DFT results

Ca2PtIn3 [P63/mmc]
functional: DFT (r2SCAN)
real relative permittivity (n² − k²) at 633 nm: -4.5
imaginary part of the dielectric function at 633 nm: 20

Er(IO3)3·2H2O [P-1]
functional: hybrid DFT (HSE06)
remark: 4f levels left out
calculated Eg^dir: 5.23 eV
calculated band gap in the presence of spin-orbit coupling: 5.13 eV
calculated lowest direct energy gap with spin–orbit effects: 5.17 eV

YBi3Te6 [P21/m]
functional: r2SCAN+rVV10
number of 5p electrons per tellurium atom in filled states: 4.4
centroid of the occupied Te 5p PDOS (E_VBM = 0): -2.47 eV

Ti4Ir2Pd3 [C2/m]
functional: DFT (r2SCAN)
bulk modulus: 190 GPa